Computed values

1. Al (Fm-3m, No. 225), free-standing [111] NW (diameter 1.27 nm), 55 atoms per repeat, 300 K, current along the wire: RPBE on rescaled r²SCAN geometries (remark: not checked against measurements) ballistic conductance for a Fermi level shift of -0.2 eV 11.2 G₀, ballistic conductance for a Fermi level shift of -0.1 eV 11.2 G₀, ballistic conductance for a Fermi level shift of +0.1 eV 12.9 G₀, ballistic conductance for a Fermi level shift of +0.2 eV 15.2 G₀
2. Os (P63/mmc), free-standing 2.12 nm diameter [2-1-10] nanowire, 69 atoms per repeat, 300 K, current along the wire: DFT-r2SCAN (remark: not checked against measurements; the k-mesh may miscount a channel) ballistic conductance for a Fermi level shift of -0.2 eV 53.9 G₀, ballistic conductance for a Fermi level shift of -0.1 eV 54.0 G₀, ballistic conductance for a Fermi level shift of +0.1 eV 54.6 G₀, ballistic conductance for a Fermi level shift of +0.2 eV 56.2 G₀
3. CoSi₂ (Fm-3m, No. 225), free-standing [100] NW (diameter 0.42 nm), 6 atoms per repeat, as Co2Si4, 300 K, current along the wire: PBEsol on rescaled r²SCAN geometries (remark: not checked against measurements) ballistic conductance for a Fermi level shift of -0.2 eV 2.06 G₀, ballistic conductance for a Fermi level shift of -0.1 eV 1.66 G₀, ballistic conductance for a Fermi level shift of +0.1 eV 2.32 G₀, ballistic conductance for a Fermi level shift of +0.2 eV 2.86 G₀
4. Co (P6₃/mmc, No. 194), free-standing [2-1-10] NW (diameter 0.87 nm), 14 atoms per repeat, 300 K, current along the wire: RPBE on rescaled PBEsol geometries (remark: not checked against measurements) ballistic conductance for a Fermi level shift of -0.2 eV 10.8 G₀, ballistic conductance for a Fermi level shift of -0.1 eV 10.5 G₀, ballistic conductance for a Fermi level shift of +0.1 eV 10.6 G₀, ballistic conductance for a Fermi level shift of +0.2 eV 10.7 G₀
5. RhAl (Pm-3m, No. 221), free-standing [100] NW (diameter 1.84 nm), 60 atoms per repeat, as Al30Rh30, 300 K, current along the wire: PBEsol on rescaled r²SCAN geometries (remark: not checked against measurements) ballistic conductance for a Fermi level shift of -0.2 eV 19.9 G₀, ballistic conductance for a Fermi level shift of -0.1 eV 17.3 G₀, ballistic conductance for a Fermi level shift of +0.1 eV 17.5 G₀, ballistic conductance for a Fermi level shift of +0.2 eV 18.9 G₀
6. PtAl (P2₁3, No. 198), free-standing [100] NW (diameter 0.55 nm), 8 atoms per repeat, as Al4Pt4, 300 K, current along the wire: DFT-r2SCAN (remark: not checked against measurements; partly reconstructed from the ideal cut) Sharvin conductance 4.97 G₀, ballistic conductance per unit cross-sectional area 1.62 ×10¹⁵ S/m², ballistic conductance per unit area normalised by its bulk value 8.01, σ/σ_bulk in the constant relaxation time approximation with τ = τ_bulk 14.2
7. TiSi (Pnma, No. 62), free-standing [001] NW (diameter 0.55 nm), 8 atoms per repeat, as Ti4Si4, 300 K, current along the wire: PBEsol on rescaled r²SCAN geometries (remark: not checked against measurements; a lower magnetic state may have been missed; the density wasn't fully converged) Sharvin conductance 0.895 G₀, ballistic conductance per unit cross-sectional area 0.296 ×10¹⁵ S/m², ballistic conductance per unit area normalised by its bulk value 1.21, σ/σ_bulk in the constant relaxation time approximation with τ = τ_bulk 0.555, percentage of ballistic conductance carried by majority-spin electrons 58 %
8. CoAl (Pm-3m, No. 221), free-standing [100] NW (diameter 1.27 nm), 32 atoms per repeat, as Al16Co16, 300 K, current along the wire: r²SCAN on rescaled PBEsol geometries (remark: not checked against measurements; another spin state competes) ballistic conductance for a Fermi level shift of -0.2 eV 9.11 G₀, ballistic conductance for a Fermi level shift of -0.1 eV 9.06 G₀, ballistic conductance for a Fermi level shift of +0.1 eV 11.9 G₀, ballistic conductance for a Fermi level shift of +0.2 eV 11.5 G₀
9. TiN (Fm-3m, No. 225), free-standing [100] NW (diameter 0.96 nm), 32 atoms per repeat, as Ti16N16, 300 K, current along the wire: DFT-r2SCAN (remark: not checked against measurements; magnetic here, unlike the bulk, perhaps spuriously; its moments gain little, and may vanish with more k-points) ballistic conductance for a Fermi level shift of -0.2 eV 9.66 G₀, ballistic conductance for a Fermi level shift of -0.1 eV 9.15 G₀, ballistic conductance for a Fermi level shift of +0.1 eV 10.3 G₀, ballistic conductance for a Fermi level shift of +0.2 eV 10.6 G₀
10. W (Im-3m, No. 229), free-standing [110] NW (diameter 1.28 nm), 36 atoms per repeat, 300 K, current along the wire: DFT-r2SCAN (remark: not checked against measurements; magnetic here, unlike the bulk, perhaps spuriously; the k-mesh may miscount a channel) ballistic conductance for a Fermi level shift of -0.2 eV 8.75 G₀, ballistic conductance for a Fermi level shift of -0.1 eV 7.89 G₀, ballistic conductance for a Fermi level shift of +0.1 eV 6.47 G₀, ballistic conductance for a Fermi level shift of +0.2 eV 6.32 G₀
11. RuSi (Pm-3m), free-standing 0.81 nm diameter [100] nanowire, 12 atoms per repeat, as Ru6Si6, 300 K, current along the wire: PBEsol on rescaled r²SCAN geometries (remark: not checked against measurements; functionals differ widely on its moments; its moments gain little, and may vanish with more k-points) Sharvin conductance 6.14 G₀, ballistic conductance per unit cross-sectional area 0.935 ×10¹⁵ S/m², ballistic conductance per unit area normalised by its bulk value 2.06, σ/σ_bulk in the constant relaxation time approximation with τ = τ_bulk 0.782
12. Ru₂Si (Pnma, No. 62), free-standing [010] NW (diameter 0.45 nm), 5 atoms per repeat, as Ru3Si2, 300 K, current along the wire: RPBE on rescaled r²SCAN geometries (remark: not checked against measurements) Sharvin conductance 1.81 G₀, ballistic conductance per unit cross-sectional area 0.845 ×10¹⁵ S/m², ballistic conductance per unit area normalised by its bulk value 1.14, σ/σ_bulk in the constant relaxation time approximation with τ = τ_bulk 1.89, percentage of ballistic conductance carried by majority-spin electrons 44 %
13. Al₃Sc (Pm-3m, No. 221), free-standing [111] NW (diameter 0.61 nm), 12 atoms per repeat, as Al9Sc3, 300 K, current along the wire: DFT-r2SCAN (remark: not checked against measurements; magnetic here, unlike the bulk, perhaps spuriously; functionals differ widely on its moments; another spin state competes) ballistic conductance for a Fermi level shift of -0.2 eV 2.75 G₀, ballistic conductance for a Fermi level shift of -0.1 eV 2.30 G₀, ballistic conductance for a Fermi level shift of +0.1 eV 1.56 G₀, ballistic conductance for a Fermi level shift of +0.2 eV 2.40 G₀
14. Mo (Im-3m, No. 229), free-standing [110] NW (diameter 0.6 nm), 8 atoms per repeat, 300 K, current along the wire: PBEsol on rescaled r²SCAN geometries (remark: not checked against measurements; functionals differ widely on its moments; the k-mesh may miscount a channel) ballistic conductance for a Fermi level shift of -0.2 eV 3.90 G₀, ballistic conductance for a Fermi level shift of -0.1 eV 4.06 G₀, ballistic conductance for a Fermi level shift of +0.1 eV 2.83 G₀, ballistic conductance for a Fermi level shift of +0.2 eV 1.56 G₀
15. NiSi₂ (Fm-3m, No. 225), free-standing [100] NW (diameter 1.66 nm), 90 atoms per repeat, as Ni30Si60, 300 K, current along the wire: DFT-r2SCAN (remark: not checked against measurements; the k-mesh may miscount a channel) Sharvin conductance 9.60 G₀, ballistic conductance per unit cross-sectional area 0.342 ×10¹⁵ S/m², ballistic conductance per unit area normalised by its bulk value 0.655, σ/σ_bulk in the constant relaxation time approximation with τ = τ_bulk 0.290
16. Mo₂N (I4₁/amd, No. 141), free-standing [001] NW (diameter 0.59 nm), 18 atoms per repeat, as Mo12N6, 300 K, current along the wire: RPBE on rescaled r²SCAN geometries (remark: not checked against measurements) ballistic conductance for a Fermi level shift of -0.2 eV 2.07 G₀, ballistic conductance for a Fermi level shift of -0.1 eV 1.33 G₀, ballistic conductance for a Fermi level shift of +0.1 eV 0.944 G₀, ballistic conductance for a Fermi level shift of +0.2 eV 2.02 G₀
17. RuAl (Pm-3m, No. 221), free-standing [100] NW (diameter 1.47 nm), 38 atoms per repeat, as Al19Ru19, 300 K, current along the wire: PBEsol + non-self-consistent spin-orbit coupling on rescaled r²SCAN geometries (remark: not checked against measurements; functionals differ widely on its moments; the k-mesh may miscount a channel) Sharvin conductance 21.4 G₀, ballistic conductance per unit cross-sectional area 0.987 ×10¹⁵ S/m², ballistic conductance per unit area normalised by its bulk value 0.780, σ/σ_bulk in the constant relaxation time approximation with τ = τ_bulk 0.445
18. CuAl₂ (I4/mcm, No. 140), free-standing [001] NW (diameter 0.48 nm), 6 atoms per repeat, as Al4Cu2, 300 K, current along the wire: RPBE on rescaled r²SCAN geometries (remark: not checked against measurements; gapped, so only thermal carriers conduct and the value is very unsure) Sharvin conductance 1.01 G₀, ballistic conductance per unit cross-sectional area 0.417 ×10¹⁵ S/m², ballistic conductance per unit area normalised by its bulk value 0.369, σ/σ_bulk in the constant relaxation time approximation with τ = τ_bulk 0.185
19. RhSi (P2₁3, No. 198), free-standing [100] NW (diameter 1.06 nm), 32 atoms per repeat, as Rh16Si16, 300 K, current along the wire: RPBE on rescaled r²SCAN geometries (remark: not checked against measurements) ballistic conductance for a Fermi level shift of -0.2 eV 2.67 G₀, ballistic conductance for a Fermi level shift of -0.1 eV 2.57 G₀, ballistic conductance for a Fermi level shift of +0.1 eV 2.23 G₀, ballistic conductance for a Fermi level shift of +0.2 eV 2.12 G₀
20. WC (P-6m2), free-standing 0.61 nm diameter [0001] nanowire, 8 atoms per repeat, as W4C4, 300 K, current along the wire: PBEsol on rescaled r²SCAN geometries (remark: not checked against measurements; partly reconstructed from the ideal cut; functionals differ widely on its moments) Sharvin conductance 4.08 G₀, ballistic conductance per unit cross-sectional area 1.08 ×10¹⁵ S/m², ballistic conductance per unit area normalised by its bulk value 4.42, σ/σ_bulk in the constant relaxation time approximation with τ = τ_bulk 6.32, percentage of ballistic conductance carried by majority-spin electrons 49 %
21. MoSi₂ (I4/mmm, No. 139), free-standing [100] NW (diameter 1.65 nm), 51 atoms per repeat, as Mo17Si34, 300 K, current along the wire: PBEsol on rescaled r²SCAN geometries (remark: not checked against measurements; functionals differ widely on its moments; its moments gain little, and may vanish with more k-points; the k-mesh may miscount a channel) Sharvin conductance 8.88 G₀, ballistic conductance per unit cross-sectional area 0.325 ×10¹⁵ S/m², ballistic conductance per unit area normalised by its bulk value 2.76, σ/σ_bulk in the constant relaxation time approximation with τ = τ_bulk 1.20
22. Ta (Im-3m), free-standing 1.73 nm diameter [111] nanowire, 37 atoms per repeat, 300 K, current along the wire: PBEsol on rescaled r²SCAN geometries (remark: not checked against measurements; functionals differ widely on its moments; its moments gain little, and may vanish with more k-points; the k-mesh may miscount a channel) ballistic conductance for a Fermi level shift of -0.2 eV 23.4 G₀, ballistic conductance for a Fermi level shift of -0.1 eV 24.5 G₀, ballistic conductance for a Fermi level shift of +0.1 eV 24.3 G₀, ballistic conductance for a Fermi level shift of +0.2 eV 25.1 G₀
23. Pd2Si (P-62m), free-standing 0.58 nm diameter [2-1-10] nanowire, 12 atoms per repeat, as Pd8Si4, 300 K, current along the wire: PBEsol + non-self-consistent spin-orbit coupling on rescaled r²SCAN geometries (remark: not checked against measurements; partly reconstructed from the ideal cut) Sharvin conductance 1.17 G₀, ballistic conductance per unit cross-sectional area 0.349 ×10¹⁵ S/m², ballistic conductance per unit area normalised by its bulk value 0.999, σ/σ_bulk in the constant relaxation time approximation with τ = τ_bulk 0.431
24. Ir (Fm-3m), free-standing 0.84 nm diameter [100] nanowire, 15 atoms per repeat, 300 K, current along the wire: DFT-r2SCAN (remark: not checked against measurements; the relaxation wasn't fully converged; magnetic here, unlike the bulk, perhaps spuriously; functionals differ widely on its moments; a lower magnetic state may have been missed) ballistic conductance for a Fermi level shift of -0.2 eV 6.68 G₀, ballistic conductance for a Fermi level shift of -0.1 eV 6.23 G₀, ballistic conductance for a Fermi level shift of +0.1 eV 7.20 G₀, ballistic conductance for a Fermi level shift of +0.2 eV 7.87 G₀
25. NbP (I4₁md, No. 109), free-standing [100] NW (diameter 0.61 nm), 6 atoms per repeat, as Nb3P3, 300 K, current along the wire: DFT-r2SCAN (remark: not checked against measurements) Sharvin conductance 4.97 G₀, ballistic conductance per unit cross-sectional area 1.34 ×10¹⁵ S/m², ballistic conductance per unit area normalised by its bulk value 22.1, σ/σ_bulk in the constant relaxation time approximation with τ = τ_bulk 25.2
26. WSi2 (I4/mmm), free-standing 1.03 nm diameter [001] nanowire, 48 atoms per repeat, as W16Si32, 300 K, current along the wire: RPBE on rescaled r²SCAN geometries (remark: not checked against measurements) ballistic conductance for a Fermi level shift of -0.2 eV 11.6 G₀, ballistic conductance for a Fermi level shift of -0.1 eV 8.67 G₀, ballistic conductance for a Fermi level shift of +0.1 eV 4.83 G₀, ballistic conductance for a Fermi level shift of +0.2 eV 6.59 G₀
27. TiSi₂ (Fddd, No. 70), free-standing [001] NW (diameter 0.56 nm), with a the shortest axis and c the longest, 15 atoms per repeat, as Ti5Si10, 300 K, current along the wire: DFT-r2SCAN (remark: not checked against measurements; partly reconstructed from the ideal cut; magnetic here, unlike the bulk, perhaps spuriously) ballistic conductance for a Fermi level shift of -0.2 eV 0.510 G₀, ballistic conductance for a Fermi level shift of -0.1 eV 0.317 G₀, ballistic conductance for a Fermi level shift of +0.1 eV 0.243 G₀, ballistic conductance for a Fermi level shift of +0.2 eV 0.347 G₀
28. NiSi (Pnma), free-standing 1 nm diameter [010] nanowire, 22 atoms per repeat, as Ni11Si11, 300 K, current along the wire: RPBE on rescaled r²SCAN geometries (remark: not checked against measurements) ballistic conductance for a Fermi level shift of -0.2 eV 6.27 G₀, ballistic conductance for a Fermi level shift of -0.1 eV 7.42 G₀, ballistic conductance for a Fermi level shift of +0.1 eV 5.87 G₀, ballistic conductance for a Fermi level shift of +0.2 eV 7.36 G₀
29. TaP (I41md), free-standing 0.78 nm diameter [100] nanowire, 10 atoms per repeat, as Ta5P5, 300 K, current along the wire: PBEsol on rescaled r²SCAN geometries (remark: not checked against measurements; very sensitive to the Fermi level) ballistic conductance for a Fermi level shift of -0.2 eV 4.48 G₀, ballistic conductance for a Fermi level shift of -0.1 eV 2.29 G₀, ballistic conductance for a Fermi level shift of +0.1 eV 3.85 G₀, ballistic conductance for a Fermi level shift of +0.2 eV 4.00 G₀
30. ZrN (Fm-3m), free-standing 0.78 nm diameter [100] nanowire, 18 atoms per repeat, as Zr9N9, 300 K, current along the wire: PBEsol + non-self-consistent spin-orbit coupling on rescaled r²SCAN geometries (remark: not checked against measurements) Sharvin conductance 6.35 G₀, ballistic conductance per unit cross-sectional area 1.06 ×10¹⁵ S/m², ballistic conductance per unit area normalised by its bulk value 1.00, σ/σ_bulk in the constant relaxation time approximation with τ = τ_bulk 0.812
31. Ru (P63/mmc), free-standing 0.62 nm diameter [2-1-10] nanowire, 6 atoms per repeat, 300 K, current along the wire: RPBE on rescaled r²SCAN geometries (remark: not checked against measurements; functionals differ widely on its moments) ballistic conductance for a Fermi level shift of -0.2 eV 6.34 G₀, ballistic conductance for a Fermi level shift of -0.1 eV 4.92 G₀, ballistic conductance for a Fermi level shift of +0.1 eV 4.69 G₀, ballistic conductance for a Fermi level shift of +0.2 eV 4.72 G₀
32. Ni₂Si (Pnma, No. 62), free-standing [001] NW (diameter 0.64 nm), 21 atoms per repeat, as Ni14Si7, 300 K, current along the wire: PBEsol on rescaled r²SCAN geometries (remark: not checked against measurements; very sensitive to the Fermi level) Sharvin conductance 2.25 G₀, ballistic conductance per unit cross-sectional area 0.548 ×10¹⁵ S/m², ballistic conductance per unit area normalised by its bulk value 0.895, σ/σ_bulk in the constant relaxation time approximation with τ = τ_bulk 0.574